Calculated properties

We ran r2SCAN+U+rVV10 on FMn$_{5}$O$_{9}$ in No. 1 (at 600 K) and found that its v$_{median}$ of heat carriers along the axis of largest κ is 4.0 km/s and its median relaxation time τ of the heat carriers in the direction of maximum thermal conductivity is 5.1 ps.

We ran r2SCAN+U on OV in No. 59 and found that its average linear CTE at 1000 K is 10.7 10⁻⁶/K and its average linear CTE at 1300 K is 10.8 10⁻⁶/K.

When AlCu in No. 51 is calculated with r2SCAN, the pressure shift rate of the highest-frequency vibrational mode is 5.5 cm-1/GPa, the γ$_{i}$ of the highest-frequency mode is 2.21, the lowest Grüneisen parameter among modes from 50 cm-1 upward is 1.57 and the modulus of volume elasticity is 132 GPa.

We ran r2SCAN on KNaReH9 in Pnma and found that its ω$_{max}$ is 2095 cm^-1, its phonon band centre is 907 cm^-1, its Θ$_{D}$ from the first moment of the phonon DOS is 1740 K, its largest phonon DOS gap is 807 cm^-1, its ZPVE is 168.7 meV atom⁻¹ and its specific isochoric heat capacity c$_{v}$ at T = 298 K is 0.512 J/(g K).